Computed values

tetragonal LuZnGa3 (I4mm, No. 107) by PET-OMAD-S (machine-learned potential) -> elastic constant C11 73.76 GPa, elastic constant C12 90.64 GPa, elastic constant C13 55.85 GPa, elastic constant C33 128.9 GPa, elastic constant C44 -3.10 GPa
cubic Co4FeNi3 (Im-3m, No. 229) by SevenNet-l3i5 (machine-learned potential) (remark: doubtful: the cell is unstable against strain in DFT) -> elastic constant C11 104.1 GPa, elastic constant C12 178.7 GPa, elastic constant C44 159.4 GPa
cubic MgPtCuPb (F-43m, No. 216) by PET-OMAD-S (machine-learned potential) -> elastic constant C11 85.69 GPa, elastic constant C12 96.06 GPa, elastic constant C44 26.10 GPa
tetragonal Sr2BiBr2 (I4/mmm, No. 139) by HSE06 -> elastic constant C11 19.96 GPa, elastic constant C12 45.51 GPa, elastic constant C13 9.46 GPa, elastic constant C33 50.55 GPa, elastic constant C44 -4.98 GPa